When interstitial O at the Σ5 (210)[001] symmetric tilt grain boundary in fluorite NiSi2 (one solute atom per 1.30 nm²) is calculated with DFT-r2SCAN (remark: not checked against measurements), the E<sub>seg</sub> at the most stable site, relative to a bulk NiSi<sub>2</sub> interstitial site (negative = bound) is -2.06 eV.